Simulation summary

PF2O(a) → PFO(a) + F(a) on the Ru(0001) facet / rev-vdW-DF2 (remark: not checked against measurements) / reaction energy (each species adsorbed separately) 0.16 eV
the reaction CH2NH* → CH2* + NH* on W(110) / rev-vdW-DF2 (remark: not checked against measurements) / reaction energy (each species adsorbed separately) -1.15 eV